Computed values

Na2NiGaO4 in P2/m
functional: r2SCAN+U
ΔE_hull: 21 meV/atom
mass density: 4.92 g/cm3

HgH4TeO6 in Pna21
functional: r2SCAN+rVV10
CBM effective mass: 0.49 m_e

NaCuS₄O₁₄ in P2₁/c, no. 14
functional: r2SCAN
net spin moment: 0.00 μB per atom

PbIn₂O₅ in Cmcm, no. 63
functional: HSE06
calculated band gap: 1.57 eV

Y2MgZn2 in Cmmm
functional: r2SCAN
number of electrons in occupied 4d states per Y atom: 2.5
occupied Y 4d band center relative to the Fermi level: -1.44 eV
number of electrons in occupied 3d states per Zn atom: 9.9
occupied Zn 3d band center relative to the Fermi level: -7.25 eV

Ca2Ni6AlSi in R-3
functional: r2SCAN
DOS at the Fermi level: 0.67 per eV per atom

Nb₃Si(PO₄)₆ in R3, no. 146
functional: r2SCAN
onset of opposite-spin states below the top of the valence band: 3.39 eV
energy separation between the spin-up and spin-down conduction band minima: 0.11 eV

Ag₃Br₄ in I4₁/amd, no. 141
functional: r2SCAN+rVV10
number of electrons in occupied 4d states per Ag atom: 9.8
occupied Ag 4d band center relative to the Fermi level: -2.81 eV
number of electrons in occupied 4p states per Br atom: 5.5
occupied Br 4p band center relative to the Fermi level: -2.70 eV

PbPdH2F8 in C2/m
functional: r2SCAN+rVV10
d_NN(H–F): 1.00 Å
d_NN(Pd–F): 1.91 Å
d_NN(Pb–F): 2.47 Å

ZrVSn in I4/mmm
functional: r2SCAN
reflectance (λ = 450 nm): 50 %
reflectance (λ = 550 nm): 50 %
reflectance (λ = 633 nm): 52 %
reflectance (λ = 650 nm): 52 %

PtPuBr₆ in C2/m, no. 12
functional: r2SCAN+rVV10
ΔE_hull: 88 meV/atom
cohesive energy per atom: 3.38 eV per atom
mass density: 6.12 g/cm3
energy of formation including the spin-orbit interaction: -1.036 eV per atom

MgAg₆Al in P4/mmm, no. 123
functional: r2SCAN
G: 28.3 GPa
modulus of elasticity: 77.5 GPa
negative ratio of transverse to axial strain: 0.37
mass density: 8.51 g/cm3
B: 99.2 GPa
elastic anisotropy (universal index): 3.4